{"formula": "bare Ru(0001) as against amorphous SiO2 with 4.1 × 10¹⁴ OH/cm²", "case": "initial uptake of TiBr4 with no inhibitor, precursor at 10 Pa", "xc": "transition-state theory on r²SCAN+rVV10 (no better than guessing on published processes)", "remark": "this method missed its lab check on sticking probabilities; first steps on ideal surfaces, not a film's selectivity; one patch of a glass that a learned potential made; the reference surface relaxed to a lower form; the slab has a lower form; this approach missed its lab check on selectivity; uptake on Ru(0001) may be too high; uptake on SiO2 is rough", "log10[uptake rate on Ru(0001) / uptake rate on SiO2] at 250 °C": 2.7, "log10[uptake rate on Ru(0001) / uptake rate on SiO2] at 400 °C": 3.2, "log10[uptake rate on Ru(0001) / uptake rate on SiO2] at 550 °C": 3.4}